| formula | case | theory | remark | highest spin moment of any atom [μB] |
|---|---|---|---|---|
| Co$_{2}$Se$_{3}$ | (0001) film, ca. 10 Å thick, outermost cobalt exchanged for iron | HSE06 hybrid DFT | doubtful: a label or description may not fit the structure that was computed | 1.361 |